{"compound": "tetragonal Hf4NbC2N3", "space_group": "I4mm", "method": "PET-OMAD-S (machine-learned potential)", "compression modulus [GPa]": 255}
{"compound": "orthorhombic YCoIr4", "space_group": "Cmmm", "method": "MACE-MPA-0 (machine-learned potential)", "compression modulus [GPa]": 214}
{"compound": "YbNi2As2", "space_group": "Fmmm", "method": "PBEsol", "remark": "doubtful: it relaxed to a cell whose proportions differ from the given one's by over 8%", "compression modulus [GPa]": 114}
{"compound": "SrPt3Ga2", "space_group": "P6/mmm", "method": "PBEsol", "compression modulus [GPa]": 145}